Simulation summary

- amorphous Ga-Zn oxide (Ga:Zn = 1:1), H atom (neighbours Ga at 1.64 Å (which has 2 O), Zn at 1.72 Å (3 O); nearest O at 2.44 and 2.52 Å) at an O vacancy holding one H (charge -1; as H on metal; the missing O was bonded to 2 Ga and 1 Zn; nearest metals Ga at 1.2 Å, Ga at 1.8 Å, Zn at 2.1 Å, Ga at 3.4 Å and Ga at 3.7 Å): HSE06 on r²SCAN geometries (remark: such values missed their lab check, which had only other elements; a learned potential made the glass; metals trap two of the electrons) ²H C_Q 0.080 MHz, quadrupolar asymmetry 0.28